Rb hopping along NH(for O)-Si⁴⁺-O in amorphous SiO2, model A (around 116: Si-O-Si 154° and 141°)
functional: HSE06
hop reaction energy (EFS − EIS): 0.787 eV
migration energy barrier: 2.82 eV

Sn substituting for Si in plane 3 (site 1, 4 Si neighbors) at the a-Ti0.50Si0.50/Si interface, sample 3
functional: HSE06 + spin-orbit coupling
energy of segregation from the bulk: 0.109 eV
ΔSBH for electrons: -0.0486 eV

O/Zn(1 ML)/Os/Re(0001) (ε = +4.3%)
functional: the mean of r2SCAN and BEEF-vdW
adsorption energy of oxygen at a coverage of 1/4 ML: -2.41 eV
ΔE_ads(O, 1/4 → 1/2 ML): -2.12 eV
energy of adsorption of additional oxygen from 1/2 up to 1 monolayer coverage: -0.228 eV
energy change ΔE for reversing the order of the top two layers beneath an oxygen adlayer: 0.95 eV per atom

oxygen on a monolayer of Pt on Ir(111), after 300 L of O2 at 250 K
functional: the mean of r2SCAN and BEEF-vdW
differential O adsorption energy at the final coverage: -0.636 eV
E_ads,avg(O): -0.567 eV

Al-doped a-Ti0.50(Si,Ge)0.50/Si0.5Ge0.5 interface (sample 3, dopant on Si site 7 of the film, next to 5 Ti, 2 Ge and 1 Si)
functional: r2SCAN (our DFT code, unrelaxed, k points: 4)
energy of segregation from the bulk: -0.19 eV
ΔSBH for electrons: 0.0201 eV

clean Cu Σ3(112) GB
functional: LDA (SIESTA, on a learned potential's structure, basis: double-ζ polarised, mesh ang: 36, transmission mesh ang: 200)
specific resistance γR: 0.1064 fΩ m²

Al_Si on the film side of the a-Pt0.50Si0.50/Si contact (sample 3, site 10, coordinated by 5 Pt)
functional: a tunnelling model on r2SCAN (VASP, relaxed)
log₁₀ of contact resistivity ρc in Ω-cm²: -9.25

phosphorus impurity occupying germanium site 3 in plane 2, surrounded by 1 Ge and 3 Si, at an amorphous Ti0.33(Si,Ge)0.67 contact on Si0.5Ge0.5 (sample 3)
functional: r2SCAN (our DFT code, on VASP's structure)
energy of segregation from the bulk: -0.701 eV
ΔSBH for electrons: -0.580 eV